Substitutional arsenic on the silicon site in titanium vanadium silicide (Ti2VSi2) (P4/mbm, No. 127) (1 of 12 replaced) was studied in DFT-LDA, where its electronic DOS in a window of about ±0.4 eV centered on the Fermi energy equals 0.629 states/eV per atom.
A neutral selenium vacancy (next to 1 Pt and 2 Te) in a sheet of PtTeSe4 (36-atom host supercell, chemical potentials taken from the elemental phases) was studied in hybrid DFT (HSE06), where its formation energy equals 0.04 eV.
zirconium nickel germanide (ZrNi2Ge3) (I4/mmm, No. 139) was studied in PET-OMat-S (machine-learned potential), where its G_VRH equals 60.13 GPa, its Young's modulus (Voigt–Reuss–Hill average) equals 156.2 GPa, its elastic modulus C11 equals 204.4 GPa, its elastic modulus C12 equals 67.93 GPa, its elastic modulus C13 equals 99.42 GPa and its elastic modulus C33 equals 235.0 GPa.
Within PET-OMAD-S (machine-learned potential), substitutional zinc on the aluminum site (6-fold site) in Cu-Al compound Cu2Al3 (P-3m1, No. 164) (1 of 18 replaced) is found to have a substitutional energy of -0.13 eV.
The (110) surface of TiV5Mn4 (P4/mmm) (8.1 Å film) was studied in DFT-LDA (remark: doubtful: it includes the strain energy of another functional's geometry), where its surface energy γ equals 3.31 J m-2.
The (001) surface of scandium zirconium phosphide (ScZr2P) (Cmcm, No. 63) (t_film = 12.5 Å) was studied in DFT (r2SCAN), where its electronic DOS in a window of about ±0.2 eV centered on the Fermi energy equals 0.903 states/eV per atom.
Measurements on AuGa2 (Fm-3m) find a = 6.076 Å (C1). fluorite-type AuGa2 was studied in DFT (r2SCAN), where its unit-cell parameter a equals 6.102 angstrom, its D_calc equals 9.835 g cm⁻³, its mean nearest-neighbour distance equals 2.642 angstrom and its minimum nearest-neighbour distance equals 2.642 angstrom.
Substitutional arsenic on the selenium site (site 4 of 4) in molybdenum rhenium selenide (Mo3ReSe8) (Imm2, No. 44) (1 of 16 replaced) was studied in DFT (r2SCAN) (remark: doubtful: it includes the strain energy of another functional's geometry), where its substitutional energy equals 0.04 eV.
The (110) surface of Ba-Y-Ag compound BaY2Ag3 (P4/mmm, No. 123) (t_film = 5.2 Å) was studied in hybrid DFT (HSE06), where its electron work function equals 2.70 eV.
Within DFT (r2SCAN), rhombohedral sodium metaniobate (R3c, No. 161) (remark: doubtful: two programs disagree under PBEsol) is found to have a mean nearest-neighbour distance of 1.987 angstrom.
Within r²SCAN+rVV10+SOC, substitutional silicon on the aluminum site (site 3 of 4) in Sc-Hf-Al compound ScHf3Al8 (P3m1, No. 156) (1 of 24 replaced) is found to have an electronic DOS in a window of about ±0.4 eV centered on the Fermi energy of 0.359 states/eV per atom.
Substitutional gold on the palladium site in calcium magnesium palladium silicide (CaMgPd2Si2) (P-3m1, No. 164) (1 of 18 replaced) was studied in hybrid DFT (HSE06), where its electronic DOS in a window of about ±0.4 eV centered on the Fermi energy equals 0.340 states/eV per atom.